Simulation summary

formula, space group, system, functional, isotropic ¹⁴N hfcc [MHz], ¹⁴N anisotropic hyperfine constant b (A∥ = a + 2b) [MHz], quadrupolar coupling constant CQ for nitrogen-14 [MHz], net spin within the atom's Voronoi cell [electrons]
wurtzite AlN, P63mc, "Ca on Al's site next to O on N's site, charge +1, spin 1/2, about C1 symmetry, nucleus: N with 3 Al at 1.90 to 1.94 Å and 1 Ca at 2.22 Å, with the most spin", PBEsol on HSE06 geometries, 14.9, 24.9, 3.31, 0.533